Crystal  Symmetry  Case  Functional  Remark  Result
Sc3Te2Se  P-3m1  uniaxial strain ε = -1.5% along [0001]  r2SCAN meta-GGA  -  mean transverse strain ε_trans 0.557 %
AgNi2Sb  Fm-3m  -  MACE-MPA-0 (machine-learned potential)  -  Voigt–Reuss–Hill shear modulus 12.54 GPa; Hill-averaged Young's modulus 36.33 GPa; c11 124.0 GPa; c12 116.9 GPa; c44 27.02 GPa; Poisson's ratio (Hill) 0.449
Pt3W2  I4/mmm  -  DFT-LDA  -  E_form -0.28 eV per atom
RhNb  P4/mmm  +0.8% equibiaxial strain in (100)  DFT (PBEsol)  -  density of states within about 0.2 eV of the Fermi energy 0.825 states/eV per atom; Fermi-surface average of vF 6.087 10⁵ m/s; energy relative to the unstrained structure 2.552 meV atom⁻¹; mean in-plane stress (negative in compression) 3.425 GPa
CaCsH2F  P4/mmm  -  PET-MAD-S 1.6+D3(BJ) (machine-learned potential)  -  c44 24.36 GPa; Poisson's ratio (Hill) 0.176; aggregate compressional wave velocity VP 4.409 km s⁻¹; transverse elastic wave velocity in the polycrystal 2.764 km s⁻¹; ΘD (elastic) 341.5 K
InCu2  C2/c  -  r2SCAN meta-GGA  -  density of states within about 0.4 eV of the Fermi energy 0.271 states/eV per atom; max. Γ phonon freq. (computed cell) 210.2 cm⁻¹
AgPtLa2  P4/mmm  -  LDA (VWN)  -  density of states within about 0.2 eV of the Fermi energy 1.016 states/eV per atom; Fermi-surface average of vF 4.061 10⁵ m/s
MgSn4S5  R-3m  in the Pb4MgS5 lattice  MACE-MPA-0 (machine-learned potential)  without LO-TO splitting  highest-frequency Γ mode without LO–TO splitting 253 cm⁻¹
RuHf2Si2  Immm  -  HSE06 hybrid DFT  -  calculated band-gap energy 0.00 eV
HgLiBr3  C2/m  -  rMGGAC  -  calculated band-gap energy 2.97 eV
Cu3AuSc4  P4/mmm  -  DFT (PBEsol)  -  c33 147.1 GPa; c44 54.89 GPa; Poisson's ratio (Hill) 0.316; aggregate compressional wave velocity VP 4.847 km s⁻¹; transverse elastic wave velocity in the polycrystal 2.514 km s⁻¹; ΘD (elastic) 324.8 K
Pb3Sn2S3Se2  R3m  -  DFT-LDA  -  E_form -0.56 eV per atom
ScIn2AlN4  Cmmm  -  HSE06 hybrid DFT  -  calculated band-gap energy 2.22 eV
IrLiSSe  R3m  -  MACE-MPA-0 (machine-learned potential)  without LO-TO splitting  highest-frequency Γ mode without LO–TO splitting 525 cm⁻¹
Cd5S3Se2  Immm  -  HSE06 hybrid DFT  doubtful  calculated direct band gap 0.909 eV
HgMgSi2As4  I-4  -  DFT (PBEsol)  -  conduction-band effective mass 0.07 m0
WSb2  I4/mcm  -  HSE06 hybrid DFT  -  density of states within about 0.4 eV of the Fermi energy 0.504 states/eV per atom
AlZnBS4  I-4  -  r2SCAN meta-GGA  -  conduction-band effective mass 0.51 m0
AlNaCs2H6  Fm-3m  -  PET-MAD-S 1.6+D3(BJ) (machine-learned potential)  -  cell volume per atom 15.5 Å³/atom
Zr3N2  R-3m  at 4.5 GPa  AM05  -  cell volume per atom 13.9 Å³/atom
Heusler SnRu2Zr  -  +1% equibiaxial strain in (001)  DFT (PBEsol)  -  density of states within about 0.2 eV of the Fermi energy 0.106 states/eV per atom; energy relative to the unstrained structure 3.923 meV atom⁻¹; mean in-plane stress (negative in compression) 3.806 GPa
BaSb  P-62m  -  r2SCAN+SOC  doubtful: it includes the strain energy of another functional's geometry  E_form -1.23 eV per atom
magnesium indium telluride  P-42m  -  MS2  -  direction-averaged hole mass mh (harmonic mean) 0.353 m0
LaZn2As2  P-3m1  -  DFT (PBEsol)  -  c33 116.4 GPa; c44 35.07 GPa; direction-averaged ωp 3.976 eV; bare in-plane plasma frequency ωp,ab 4.743 eV; Drude ħω_p (c-axis component) 1.560 eV; orientationally averaged ρλ figure of merit 19.25 10⁻¹⁶ Ω m²